First-principles data

vacuum-separated HfO₂ (001) slab containing 6 cation planes and constructed from the tetragonal structure (space group P42/nmc), indexed on a 3.6 × 3.6 × 5.2 Å cell, with 1 × (O replaced by NH) on each face per 25 Å² cell by r²SCAN on r²SCAN+rVV10 geometries (remark: not checked against measurements; the bare film is only metastable; it may have no barrier to the lower form; only metastable) → substitution energy relative to the clean slab, per O replaced by NH, with NH₃ as reactant and H₂O as by-product (negative if exothermic) 1.028 eV
freestanding Hf₀.₅Zr₀.₅O₂ membrane with (001) faces and 8 cation layers, derived from the polar oIII polymorph (Pca2_1), polar axis c, Hf and Zr in alternate planes, with 1 × (OH⁻ added on the positive face and H⁺ added on the negative face) per 26 Å² cell by r²SCAN on r²SCAN+rVV10 geometries (remark: not checked against measurements; rough, as the bare film leaves this phase) → ΔE_rxn per pair of charges added to the faces (clean-slab reference, H₂O consumed, exothermic if negative) -0.593 eV